Computed values

r²SCAN+rVV10 gives TlInS2 (C2/c) a mean Bader effective charge QB of Tl of 0.65 e, a mean Bader effective charge QB of In of 1.32 e and a mean Bader effective charge QB of S of -0.98 e.
r²SCAN+U+rVV10 predicts that Rb3AgMn2Br8 (P-3m1) has a dNN(Mn–Br) of 2.44 Å, a dNN(Ag–Br) of 2.81 Å and a dNN(Rb–Br) of 3.25 Å.
r²SCAN+U predicts that Na2Co5Mo4O16Cl4 (P-1) has a bulk modulus B of 67 GPa.
r²SCAN+rVV10 shifted to the HSE06 gap predicts that Ga4SnSe7 (Pc) has a long-wavelength refractive index of 2.64, an electronic part of the relative permittivity (εel) of 6.95, an index of refraction n for 589 nm light of 2.85, a static electronic birefringence of 0.067, a birefringence at a wavelength of 589 nm of 0.099 and an E_onset (direct absorption, α = 1/μm) of 2.79 eV.